At the r²SCAN+rVV10 level, the reaction La-O + HBr → La-Br + H-O of one molecule with one La-O bond in amorphous phase of La2O3 (representative La–O bond of 2.46 Å, attacked La 7-coordinated by O, leaving O bonded to 4 La at 104°, 106° and 135° to the bond, product state) (remark: a learned potential made the glass; other bonds change too; the molecule falls apart with no barrier; the attacked bond doesn't fully break) shows a La–O distance for the scissile bond (attacked to departing atom) of 2.58 Å, an interatomic distance from the attacked La center to the Br of the reacting molecule of 3.42 Å, a distance between the Br of the molecule and the transferred H of 2.68 Å and an O(leaving)–H(transferred) distance of 0.97 Å.
At the r²SCAN+rVV10 level, a top Al atom (originally bonded to 3 N and 3 F) carrying 1 OCH3 (the surface has 1 F fewer) on AlN(0001), with three F for every four top Al atoms (1.33 nm² cell) (remark: the polar slab has an unscreened field) shows a Bader charge on Al of 2.50 e, a Σq_Bader over the ligands of -0.85 e, an outward atomic displacement of Al of -0.24 Å, a minimum Al-surface bond length of 1.86 Å and a remaining back-bond count of the Al atom to the surface of 3.
At the PW6B95-D3(BJ)//ωB97X-D3(BJ) level, the gas-phase ligand exchange SnCl2 + AlI3 → SnClI + AlClI2 (remark: not checked against measurements) shows a Δ_rH(298 K) of -23.6 kJ mol⁻¹.
According to PBEsol ΔSCF on r²SCAN geometries, an As atom occupying a Si lattice site complexed with a Ge atom occupying a Si lattice site in 4H-SiC (4H polytype, charge +1, on the Si site with 4 C at 1.88 to 1.89 Å and the Si site with 4 C at 1.89 to 1.90 Å, atom: As with 4 C at 1.91 to 1.92 Å, part of the defect) (remark: such values missed their lab check) has an As 3d BE shift referenced to the arsenic-on-silicon defect with charge +1 of -0.02 eV.
According to LAK on r²SCAN geometries, an O atom (bonded to 3 In at 2.00 to 2.09 Å) in amorphous In-Ga-Zn-O (In:Ga:Zn = 4:1:1) (quenched, defect-free, sample ID 6) (remark: such values missed their lab check; a learned potential made the glass) has a ¹⁷O QCC (C_Q) of 3.74 MHz.
According to DFT-HSE06, a C atom occupying an O lattice site complexed with a C atom occupying an O lattice site in baddeleyite (ZrO2) (charge -1, spin 1/2, on the O site with 4 Zr at a mean 2.21 Å and the O site with 3 Zr at a mean 2.09 Å, about C1 symmetry, nucleus: O with 3 Zr at 2.03 to 2.16 Å, 2.99 Å from the atom with the most spin) (remark: this charge is never the stable one) has a spin-up minus spin-down p occupation in the atom's PAW sphere of 0.014 electrons.
According to r²SCAN on r²SCAN+rVV10 geometries, a Ta atom (in C8H24N4Ta; bonded to 4 N, and to N of the surface) of the adsorbed product of the step N-H* + Ta(NMe2)5 → N-Ta(NMe2)4* + HNMe2 on TiN(111) with a full NH adlayer extending the nitrogen sublattice (adsorption density 1.08 nm⁻²) (remark: an idealized termination; the product may have lower forms) has an atoms-in-molecules (AIM) charge on Ta in the ground state of 2.54 e, a Bader charge on Ta in the core-hole state, including the charge of the hole of 2.17 e and an extra electrons in the adsorbate's Bader volumes with the core hole relative to the ground state (overestimate of charge transfer) of 0.96.
At the DD-r²SCAN level, a Fe atom occupying a Ga lattice site complexed with H in an interstitial position in β-Ga2O3 (#12) (Ga site type: 6 × O at mean 2.00 Å, spin polarization 4 μB at q = +2 and 5 μB at q = +1) (remark: the pair isn't bound at some charges; the host also self-traps holes; such values missed their lab check) shows a vertical valence-band-to-defect transition energy, initial charge +2 of 1.74 eV.
According to r²SCAN+rVV10, the band of the antisymmetric C-H stretch of CH3 bonded to Si (6 modes per cell) at the reacting site after the step N-H* + SiMe3(NMe2) → N-SiMe3* + HNMe2 on GaN(10-10) surface with each top-layer Ga capped by one NH2 and each top-layer N by one H (in-plane cell area of 1.0 nm²) (remark: not checked against measurements; the product may have lower forms) has an infrared intensity per cell for polarization perpendicular to the surface of 22 km/mol.
At the r²SCAN with semicore states level, an O atom (bonded to 2 In and 2 Ga at 1.85 to 2.31 Å) in a-InGaO (In:Ga = 1:1) (quenched, defect-free, sample ID 8) (remark: such values missed their lab check; a learned potential made the glass) shows a ¹⁷O QCC (C_Q) of -1.65 MHz.
According to DFT-r2SCAN, an In atom (bonded to 5 O; 2.62 Å from the defect) at interstitial H (charge +1; as a hydroxyl; nearest metals Zn at 2.3 Å, In at 2.4 Å, In at 2.6 Å, In at 2.7 Å and In at 3.5 Å) in amorphous In-Ga-Zn-O (In:Ga:Zn = 3:2:1) (remark: such values missed their lab check, which had only other elements; a learned potential made the glass) has a ¹¹⁵In nuclear quadrupole coupling constant (C_Q) of 193 MHz and an EFG asymmetry parameter η of 0.45.
At the RPBE on rescaled rev-vdW-DF2 geometries level, Zr in place of one Pd atom 1.9 Å below the Pd(100) surface (remark: the same calculation in rev-vdW-DF2 missed its lab check on pure metals) shows a substitution energy of Zr for Pd relative to bulk Zr and bulk Pd of -4.08 eV and an energy change on moving the impurity to this site from an equivalent site 3.9 Å below the surface of -0.25 eV.
According to rev-vdW-DF2, the reaction Ru(PhEt)(chd)* + O* → Ru(chd)* + cyclo[C(CH2CH3)CH(O)CHCHCHCH]* on Ru(10-15) precovered with 5.9 O per nm² (1.69 nm² cell, PhEt: ethylbenzene, chd: 1,3-cyclohexadiene) (remark: this method missed its lab check on clean surfaces' barriers; the layer rearranges into a higher form than its reference, and a lower one may exist; the search may have missed a lower arrangement of the layer; the clean surface's value is doubtful; the barrier may be too low, as DFT didn't follow the whole path; the clean surface was searched harder than the layer; only an estimate, as no saddle converged; the clean surface's cell may differ in width) has an E_TS(covered) − E_TS(clean), both relative to the gas phase of 1.86 eV.
According to PBEsol ΔSCF on r²SCAN+rVV10 geometries, an N atom (bonded to 2 C and Si, and to Pt of the surface) of intact adsorbed SiMe3(NMe2) on Pt(111) (clean surface) (adsorption density 0.94 nm⁻²) (remark: not checked against measurements) has a core-level N 1s binding-energy shift (relative to N bonded to 2 C and Si in gaseous SiMe3(NMe2), after adding the adsorbate-free surface's work function) of 0.96 eV.
At the DFT-HSE06 level, La hopping between interstitial positions in cubic InP (#216) (path: the lowest for long-range travel, charge +3) shows an activation energy for migration of 0.95 eV.
At the r²SCAN+rVV10 level, the band of the bend of OH bonded to Ga (the higher in wavenumber of 2 such; one mode per cell) at the reacting site before the step O-H* + AlMe3 → O-AlMe2* + CH4 on a-InGaZnO4 surface at a coverage of 6.9 OH/nm² (in-plane cell area of 1.2 nm²) (remark: not checked against measurements; one small patch, and a learned potential made the glass) shows an infrared intensity per cell for polarization perpendicular to the surface of 19 km/mol.
According to DFT-HSE06, a Co atom occupying a Hf lattice site in tetragonal HfSiO4 (#141) (charge 0, spin 5/2, about Cs symmetry, nucleus: O with 1 Si at 1.63 Å, 1 Co at 1.98 Å and 1 Hf at 2.23 Å, 1.98 Å from the atom with the most spin) (remark: the sign means little, as η is near 1) has an e²qQ/h for ¹⁷O of -3.05 MHz and an EFG asymmetry parameter η of 0.98.
At the RPBE ΔSCF on r²SCAN+rVV10 geometries level, a C atom (bonded to H, C and N; one of 2 alike) of intact adsorbed 1,3-dimethylimidazol-2-ylidene on Co(0001) (clean surface) (adsorption density 1.19 nm⁻²) (remark: its lab check passed, but had no case like this; the hole is probably overscreened in this small cell; a charge-transfer final state, so the main line may lie higher) shows a C 1s core-level binding energy relative to E_F (calibrated against one experimental peak) of 285.85 eV.
According to RPBE//rev-vdW-DF2, the reaction Mo(N(CH3)2)4* → Mo(N(CH3)2)3* + N(CH3)2* on Si-terminated tetragonal MoSi2(112) precovered with 4.8 I per nm² (1.65 nm² cell) (remark: includes a transfer of charge that depends on the cell, and is probably overstated; the surface itself rearranges; the layer rearranges into a higher form than its reference, and a lower one may exist; only an estimate, as no saddle converged) has an energy barrier for the surface reaction from the adsorbed initial state of 3.17 eV.
According to DFT-r2SCAN, polar orthorhombic (Pca21) HfO2 with In on 6.25% of the cation sites and compensating vacancies on 1.56% of the O sites ((111) film at 0% biaxial strain, one quasi-random Hf30In2O63 cell, uniform polarization reversal with oxygen crossing the cation planes, through Pbcm) (remark: not checked against measurements) has a transition-state energy for polarization switching, relative to the initial polar state of 192.5 meV per formula unit, an end-point energy difference of the switching path (final minus initial) at fixed dopant arrangement of 11.7 meV per formula unit and a P_sp (half the switching charge along c) of 69.3 μC/cm².
At the HSE06 on r²SCAN geometries level, a Zn atom (bonded to 4 O; 2.60 Å from the defect) at interstitial H (charge +1; as a hydroxyl; nearest metals Ga at 2.3 Å, Ga at 2.4 Å, Ga at 2.6 Å, Zn at 2.6 Å and Zn at 3.0 Å) in amorphous Ga-Zn oxide (Ga:Zn = 2:1) (remark: such values missed their lab check; a learned potential made the glass) shows a ⁶⁷Zn quadrupolar coupling constant C_Q of 25.9 MHz.
At the binary-encounter-Bethe (BEB) theory on G0W0 levels//ωB97X-D3(BJ) level, gaseous MoH5 (name: molybdenum pentahydride) (remark: not checked against measurements) shows a total electron-impact ionization cross section Q_ion(70 eV) of 8.36 Å², a total electron-impact ionization cross section Q_ion(100 eV) of 7.93 Å², a total electron-impact ionization cross section Q_ion(200 eV) of 6.12 Å², a total electron-impact ionization cross section Q_ion(500 eV) of 3.52 Å² and a total electron-impact ionization cross section Q_ion(1000 eV) of 2.12 Å².
At the HSE06-D3(BJ)//r²SCAN+rVV10 level, the reaction SiH2Cl* → SiHCl* + H* (decomposition of an adsorbed fragment; the group's H moves to a surface Ge atom that is bonded to its site, and its Si atom bonds to a surface Ge atom that is bonded to its site) at neighbouring atoms of two dimers in one row (Ge-SiH2Cl and Ge-Cl) on Ge(001)-(2×1) with no spectator adsorbates around the reaction site (A = 2.56 nm² per surface cell) (remark: not checked against measurements; a state with two lone dangling bonds may have a lower, spin-polarized form; the reference surface relaxed to a lower form) shows a Δ_rE of 0.27 eV.
At the rev-vdW-DF2 level, an ordered monolayer of the amine C12H27N (R-NH2 → RNH2*, R = dodecyl) on bare CoSi2(111), ending in a Si-Co-Si trilayer (3.28 molecules per nm², 2 per cell) (remark: this kind of calculation missed its lab check) shows an adlayer thickness from the outermost atom of the uncoated surface to that of the adsorbates, disregarding hydrogen of 10.7 Å.
According to DFT-PBEsol, the Pd_2 cluster on α-cristobalite SiO2(101) (2.4 OSiMe3/nm², 2.4 OH/nm²) (lowest-energy isomer identified, without surface reaction) (remark: the same calculation in r2SCAN+rVV10 missed its lab check; may include a change of the surface itself; an atom lies within the surface; rests on an intact structure that is metastable against reacting with the surface) has a cluster binding energy per atom vs. separated adatoms on the surface (positive = bound) of 0.12 eV, a dissociation energy for loss of one atom as an isolated adatom of 0.24 eV, a formation energy per atom relative to the bulk metal of 2.30 eV and an average binding energy per atom of the supported cluster, free-atom reference (positive = bound) of 2.14 eV.
According to transition-state theory on RPBE with PBEsol's prefactor, one adsorbed magnesium atom at a step with a triangular microfacet (B type) on the (111) surface of rhodium (remark: the same calculation in r2SCAN+rVV10 missed its lab check on barriers) has a downhill hop rate across the step edge, per path, 25 °C of 2100 s⁻¹, a downhill hop rate across the step edge, per path, 100 °C of 150000 s⁻¹, a downhill hop rate across the step edge, per path, 250 °C of 1.8e+07 s⁻¹ and a downhill hop rate across the step edge, per path, 400 °C of 2.6e+08 s⁻¹.
At the optB86b-vdW on r²SCAN geometries level, a Fe atom occupying a Ta lattice site in tetragonal TiTaN2 (#141) (ordered phase of the alloy) (remark: not checked against measurements) shows a solution energy of Fe relative to bulk Fe and bulk Ta of 2.08 eV.
According to DFT-HSE06, substitutional As complexed with substitutional S in diamond cubic Si (#227) (charge 0, spin 1/2, about Cs symmetry, nucleus: Si with 1 S at 2.30 Å and 3 Si at 2.33 to 2.35 Å, with the most spin, mean of 2 alike) (remark: the cell is far too small for this state; the isotropic part lacks core polarization) has a ²⁹Si A-tensor principal component of least magnitude of -24.4 MHz, an intermediate-magnitude principal value of the ²⁹Si hyperfine tensor of -24.7 MHz and a silicon-29 hyperfine interaction along the principal axis of strongest coupling of -53.1 MHz.
At the LC-ωPBE-D3(BJ)/SMD//B3LYP-D4 level, F⁻ attack on a Zr(OH)3-OZr(OH)3 cluster representing ZrO2 with Zr–O bond rupture in aqueous medium (microsolvated by 4 extra waters, 1 mol/L etchant, metal binds the entering ligand first) (remark: this method missed its lab check; the change with temperature is unreliable; the metal has fewer neighbors than in many solids, so may react far more easily than its film; the metal may hold too few waters; ωB97M-V's barriers on metals are below measured ones; forms with a further bridge, which can be much lower, were left out) shows a log10 of the pseudo-first-order Eyring rate constant per bond in s⁻¹ at 80 °C and 1 mol/L etchant of 4.8.
According to DFT-r2SCAN, nitrogen on the oxygen site near the interface of a-Al2O3 on a-In3GaZn2O8 (d = 2.4 Å from interface 1 into a-In3GaZn2O8, first shell 2 Ga / 1 Zn) (remark: one site in one model; a metastable level in HSE06; the glass itself may hold the carrier; includes a wider rearrangement of the stack; not converged with the cell's size; the same calculation in HSE06 missed its lab check) has a Fermi level above the amorphous In3GaZn2O8 VBM at which charge states +4 and +3 have equal formation energy of 0.86 eV, a Fermi level above the amorphous In3GaZn2O8 VBM at which charge states +3 and +2 have equal formation energy of 1.07 eV and a Fermi level above the amorphous In3GaZn2O8 VBM at which charge states +1 and 0 have equal formation energy of 0.38 eV.
At the RPBE on rescaled r²SCAN geometries level, a free-standing 1.14 nm diameter [110] nanowire of TiAl (P4/mmm) (indices of the four-atom cell, 18 atoms per repeat, as Al9Ti9) shows a largest atomic moment, m_max of 1.25 Bohr magnetons, a minimum atomic magnetic moment m_min (negative when opposite to the largest moment) of -1.21 Bohr magnetons and a net total of the atom-resolved magnetic moments (18-atom cell) of 2.26 Bohr magnetons.
At the DFT-r2SCAN level, oxygen interstitial near the heterointerface of an amorphous ZrO2 film on amorphous Al2O3 (1.2 Å from interface 2 inside amorphous Al2O3, coordinated by 1 Al + 1 O + 1 Zr in the 0 charge state and by 2 Al + 1 Zr in the -2 state) (remark: one site in one model; shallow levels aren't counted; the defect moves or rebonds away from this site; its depth differs with its charge) shows a stable charge state at the a-ZrO2 VBM of 0.00 e and a q(E_F = E_CBM), a-ZrO2 of -2 e.